We ran PET-OMAD-S (machine-learned potential) on a substitutional Al impurity at the Cu site in stannite copper zinc germanium selenide (1 of 10 replaced) and found that its substitution energy E$_{sub}$ is -0.22 eV.